First-principles data

HfMoN (P4/nmm, tetragonal), Se_N defect, substitution level 1/8
functional: HSE
density of states within about 0.4 eV of the Fermi level: 0.287 states/eV per atom

Ti5Pt3 (Cmmm), Pd substituting for Pt (next to 4 Pt and 8 Ti), 1 in 12
functional: GGA-PBEsol
density of states within about 0.4 eV of the Fermi level: 1.280 states/eV per atom

ZrNb2C3 (Immm, orthorhombic)
functional: r2SCAN+SOC
density of states within about 0.4 eV of the Fermi level: 0.304 states/eV per atom

Mg4La2PtCu (Amm2, orthorhombic), Zn_Cu defect, substitution level 1/4
functional: optB88-vdW
density of states within about 0.4 eV of the Fermi level: 0.625 states/eV per atom